Hf2PtS6 in P-3m1, neutral Hf-on-Pt antisite, 36-atom cell, from the pure elements
functional: HSE06+D3(BJ)
remark: doubtful: it includes the strain energy of another functional's geometry
formation energy E<sub>f</sub>: -3.3 eV

cesium thallium bromide (Cs<sub>2</sub>Tl<sub>3</sub>Br<sub>5</sub>) in C2/m
functional: r²SCAN
lattice constant a: 17.52 Å
b lattice parameter: 4.781 Å
unit-cell parameter c: 12.46 Å

barium vanadium cobalt oxide (BaV<sub>2</sub>CoO<sub>8</sub>) in P-3, (10-10) facet, 13.4-Å-thick slab
functional: r2SCAN+rVV10
maximum local spin moment: 3.163 μ_B

La3AuZn2 in P4/mmm, (110) surface, 7.9 Å film
functional: GGA-PBEsol
work function φ: 3.2 eV

(0 0 1)-oriented intermetallic Ta<sub>2</sub>Nb<sub>2</sub>Ru surface in I4/mmm, 16.3-Å-thick slab
functional: DFT-LDA
work function φ: 4.3 eV

magnesium tin antimonide (MgSn<sub>2</sub>Sb<sub>2</sub>) in Cmc2<sub>1</sub>
functional: r²SCAN
cell volume per atom: 29 Å^3/atom

cobalt copper nickel phosphide (Co<sub>4</sub>Cu<sub>3</sub>NiP<sub>4</sub>) in I-42m
functional: r²SCAN
enthalpy of formation: -0.2 eV atom⁻¹

intermetallic Sc<sub>2</sub>Ni<sub>5</sub>Cu<sub>5</sub> in Pmmm, substitutional hafnium impurity at the scandium site (HfSc) (next to 10 Cu and 8 Ni), 1 in every 4 substituted
functional: DFT-LDA
density of states within about 0.4 eV of the Fermi energy: 0.721 states/eV per atom

strontium oxide (SrO<sub>3</sub>) in Aea2
functional: GGA-PBEsol
directionally averaged hole effective mass (harmonic mean): 2.023 m_0
G<sub>H</sub>: 18.15 GPa
Young's modulus E in the Hill approximation: 49.76 GPa
highest Γ-point phonon frequency of the simulation cell: 910.4 1/cm
polycrystalline Poisson's ratio ν (Hill average): 0.371
longitudinal wave speed c<sub>L</sub> in a polycrystal: 4.705 km s⁻¹

CrHg5O6 in C2/c, neutral Hg vacancy (site 2 of 3), 24-atom cell, from the pure elements
functional: HSE
formation energy E<sub>f</sub>: 1.4 eV

C<sub>3</sub>N<sub>3</sub>Nb<sub>5</sub>W in P3m1, neutral nitrogen monovacancy (VN) (site 1 of 3), 48-atom supercell
functional: GGA-PBEsol
density of states within about 0.4 eV of the Fermi energy: 0.372 states/eV per atom

ISbTe in C2/m, neutral antimony-on-iodine antisite defect (SbI), 36-atom supercell, elemental reference states
functional: HSE06+D3(BJ)
remark: doubtful: it includes the strain energy of another functional's geometry
formation energy E<sub>f</sub>: 2.7 eV

(10-10)-oriented wurtzite MnSe surface, 14.3-Å-thick slab
functional: HSE
remark: not the ground state
average nearest-neighbour interatomic distance: 2.531 Å
extent of the slab's atomic coordinates along the surface normal: 12.51 Å
closest atom–atom distance: 2.442 Å

intermetallic ScTi<sub>4</sub>Rh<sub>5</sub> in P4/mmm, neutral titanium-on-rhodium antisite defect (TiRh) (site 2 of 3), 40-atom supercell
functional: r2SCAN-L
density of states within about 0.4 eV of the Fermi energy: 0.989 states/eV per atom

strontium palladium silicide (SrPd<sub>2</sub>Si<sub>2</sub>) in I4/mmm, (1 0 0) facet, 4.3-Å-thick slab
functional: GGA-PBEsol
surface energy: 1.2 J m⁻²

(0 1 0)-oriented Al<sub>2</sub>Ga<sub>3</sub>N<sub>2</sub>P<sub>3</sub> surface in Cm, 5.3-Å-thick slab
functional: r²SCAN
surface energy: 1.1 J m⁻²

GePSbZn in I2<sub>1</sub>2<sub>1</sub>2<sub>1</sub>
functional: PET-OMat-S (machine-learned potential)
B<sub>0</sub>: 55 GPa

ordered CdS<sub>0.5</sub>Se<sub>0.5</sub> in I2<sub>1</sub>2<sub>1</sub>2<sub>1</sub>, neutral selenium monovacancy (VSe) (site 2 of 2), 32-atom supercell, elemental reference states
functional: PET-MAD-S 1.6+D3(BJ) (machine-learned potential)
formation energy E<sub>f</sub>: 3.1 eV

zirconium manganese aluminum silicide (Zr<sub>3</sub>MnAl<sub>3</sub>Si<sub>2</sub>) in P-62m, (10-10) facet, 5.7-Å-thick slab
functional: r2SCAN+rVV10
surface energy: 1.9 J m⁻²

strontium cadmium arsenide (Sr<sub>2</sub>CdAs<sub>2</sub>) in Cmc2<sub>1</sub>, (1 0 0) facet, 4.4-Å-thick slab
functional: GGA-PBEsol
calculated lowest direct bandgap: 0.253 eV

johachidolite (AlB<sub>3</sub>CaO<sub>7</sub>), neutral calcium monovacancy (VCa), 48-atom supercell, elemental reference states
functional: MACE-MPA-0 (machine-learned potential)
formation energy E<sub>f</sub>: 9.1 eV

Ca<sub>2</sub>NSbSr in P4/mmm
functional: CAM-B3LYP
calculated E<sub>gap</sub>: 3.5 eV

(0 0 1)-oriented intermetallic Mn<sub>6</sub>Co<sub>5</sub>Ni surface in Immm, 6.0-Å-thick slab
functional: GGA-PBEsol
magnetization M: 2.0 μB/atom

intermetallic WIr<sub>8</sub> in I4/mmm
functional: vdW-DF2
density of states within about 0.4 eV of the Fermi energy: 0.952 states/eV per atom